DFT results

Within LDA, the (101) surface of CaFe2Si2 (space group I4/mmm, #139) (slab thickness = 10.8 Å) is found to have a N(E) within ~0.2 eV of EF of 0.828 states/eV per atom, a spin polarization near EF of -24.03 % and a largest atomic spin magnetic moment of 1.776 Bohr magnetons.
Within HSE06, a (001) slab of Rh2B (≈8 Å thick, Rh → Au substitution at the outermost Rh sites) is found to have a N(E) within ~0.2 eV of EF of 0.336 states/eV per atom.
A (100) slab of Ti5Sn (≈8 Å thick, Ti → Nb substitution at the outermost Ti sites) was studied in PBEsol, where its N(E) within ~0.2 eV of EF equals 1.411 states/eV per atom.
A sheet of Ni5AlSe2 (space group I4/mmm) (2 layers) was studied in rVV10, where its N(E) within ~0.2 eV of EF equals 0.519 states/eV per atom.
Within PBEsol, the (11-20) surface of La2RhSe (space group R-3m, #166) (slab thickness = 6.2 Å) is found to have a N(E) within ~0.2 eV of EF of 0.846 states/eV per atom.
Within mBEEF, ScZrTe (space group P4/nmm, #129) is found to have a N(E) within ~0.2 eV of EF of 0.655 states/eV per atom.
A (010) film of NbMo4 (about 9 Å thick ({110} on the underlying cubic axes)) was studied in LDA, where its N(E) within ~0.2 eV of EF equals 0.854 states/eV per atom.
Within LDA, a (001) slab of TiCoGa2 (~9 Å thick, indexed on the ordered crystal's axes, outermost Ga replaced by In) is found to have a N(E) within ~0.2 eV of EF of 0.516 states/eV per atom.
Within HISS, the (001) surface of ZrAg4 (space group Immm) (21.8 Å film) is found to have a N(E) within ~0.2 eV of EF of 0.369 states/eV per atom.
Within HSEsol, CuHfP2 (space group P4/nmm, #129) is found to have a N(E) within ~0.2 eV of EF of 0.256 states/eV per atom.
DyCo2Si2 (space group I4/mmm) was studied in HSE06, where its N(E) within ~0.2 eV of EF equals 0.234 states/eV per atom, its spin polarization near EF equals 0.84 % and its largest atomic spin magnetic moment equals 5.043 Bohr magnetons.
Pd2Si (space group Fm-3m, #225) was studied in LDA, where its N(E) within ~0.2 eV of EF equals 0.584 states/eV per atom and its Fermi velocity averaged over the Fermi surface equals 5.478 10⁵ m/s.
Ta5Rh (space group P4/mmm, #123) was studied in r2SCAN, where its N(E) within ~0.2 eV of EF equals 0.773 states/eV per atom.
Within HISS, the (100) surface of Pd8AuIn2 (space group C2/m, #12) (slab thickness = 13.4 Å) is found to have a N(E) within ~0.2 eV of EF of 0.210 states/eV per atom.
Within PBEsol, the (110) surface of Zr3AlN (space group Cmcm, #63) (slab thickness = 12.8 Å) is found to have a N(E) within ~0.2 eV of EF of 0.789 states/eV per atom.
The (10-11) surface of TaPd3 (space group P6_3/mmc, #194) (slab thickness = 13.2 Å) was studied in r2SCAN+SOC, where its N(E) within ~0.2 eV of EF equals 0.476 states/eV per atom.
A (101) slab of VCu2 (slab thickness ca. 10 Å, Miller indices {331} in the underlying cubic lattice, Ni substitution at the outermost Cu positions) was studied in r2SCAN, where its N(E) within ~0.2 eV of EF equals 1.059 states/eV per atom.
The (11-20) surface of Ti3VC2Sb2 (space group P3m1, #156) (slab thickness = 8.0 Å) was studied in TM, where its N(E) within ~0.2 eV of EF equals 0.527 states/eV per atom.
Within vdW-DF, the (10-10) surface of LaScPd2Ga2 (space group P-3m1) (7.7 Å film) is found to have a N(E) within ~0.2 eV of EF of 0.887 states/eV per atom.
The (101) surface of NbNi (space group P4/mmm, #123) (slab thickness = 13.2 Å) was studied in LDA, where its N(E) within ~0.2 eV of EF equals 1.095 states/eV per atom.
Within r2SCAN, the (100) surface of V5Al3 (space group I-4m2) (5.5 Å film) is found to have a N(E) within ~0.2 eV of EF of 1.020 states/eV per atom.
Within LDA, the (110) surface of CaYCu2Ga4 (space group Amm2) (7.1 Å film) (remark: doubtful) is found to have a N(E) within ~0.2 eV of EF of 0.378 states/eV per atom.
Within r2SCAN, the (10-10) surface of FeCo3Pd2 (space group P-3m1) (9.0 Å film) is found to have a N(E) within ~0.2 eV of EF of 0.746 states/eV per atom, a spin polarization near EF of -64.75 % and a largest atomic spin magnetic moment of 3.028 Bohr magnetons.
The (010) surface of CaMg5Ag2 (space group Immm, #71) (slab thickness = 8.7 Å) was studied in r2SCAN (remark: doubtful), where its N(E) within ~0.2 eV of EF equals 0.585 states/eV per atom.